1. CoNi2Zn (space group I4/mmm), (100) surface, 7.1 Å film: r²SCAN+rVV10 WF 4.7 eV
2. Mn4FePtNi4 (space group P4/m): PBEsol (remark: without LO-TO splitting) highest phonon wavenumber at q = 0 (without LO–TO splitting) 288 cm^-1
3. La6IrTe2 (lanthanum iridium telluride) (space group P31m), P substitutional on Te (PTe), 1 in 6: PBEsol D(E) averaged from about 0.4 eV below to about 0.4 eV above E_F 1.002 states/eV per atom
4. Sr2Zn3Al4Si (strontium zinc aluminum silicide) (space group P-4m2), neutral interstitial Si (Si_i), 30-atom cell, from the pure elements: HSE06 (remark: doubtful: it includes the strain energy of another functional's geometry) defect formation enthalpy ΔH_f 3.0 eV
5. Sn3Se3S (space group P21/m), two-dimensional crystal, 2 layers: rVV10 E_vac − E_CBM 4.8 eV
6. Ti2Se (titanium selenide) (space group C2/m), (001) face, 9.1 Å film: PET-OMat-S (machine-learned potential) surface energy σ 0.5 J/m2
7. Sr2Cu2In2Se5S (space group Cm): r2SCAN electron effective mass m* 0.17 m_e
8. AgInP2Se6 (space group P-31c), sheet, 4 layers: HSE06+D3 E_vac − E_CBM 4.4 eV